First-principles data

1. Co substituting for Si at the (101) twin boundary in MnP-type NiSi, 0.99 solute atoms per nm²: DFT (PBEsol) (remark: not checked against measurements; a lower structure may exist) segregation energy from the same sort of site in bulk NiSi (negative if bound) at the most stable site -0.27 eV
2. splitting of chemisorbed SiHI₃ into adsorbed SiI₃ and a hydrogen adatom on Si-terminated Mo₅Si₃(110): r2SCAN+rVV10//rev-vdW-DF2 (remark: not checked against measurements) ΔE_rxn (species adsorbed separately) -1.46 eV
3. GaAs, complex formed by a Si substitutional on As and antisite Ga on the As sublattice (Si_As–Ga_As), charge +1, spin 1, about Cs symmetry, nucleus: Ga with 3 As at 2.42 to 2.45 Å and 1 Ga at 2.55 Å, 2.55 Å from the atom with the most spin, mean of 2 alike: r2SCAN on HSE06 geometries (remark: the ground state is unsure; the isotropic part lacks core polarization; in a test radical the isotropic part was over 25% off the all-electron value) ⁶⁹Ga isotropic hyperfine coupling 40.1 MHz, ⁶⁹Ga anisotropic hyperfine parameter b (A∥ = a + 2b) 27.9 MHz
4. unsupported 6-cation-layer Hf₀.₅Zr₀.₅O₂ (001) slab cleaved from the antipolar Pbca phase, indexed on a 10.0 × 5.2 × 5.1 Å cell, Hf and Zr in alternate planes, bare, doped with 1 Ti for Hf per 53 Å² cell, dopants in the outermost cation layer: one-shot HSE06 on r2SCAN+rVV10 orbitals and geometries (remark: not checked against measurements) energy of solution of rutile TiO₂ with formation of monoclinic HfO₂ -0.581 eV per Ti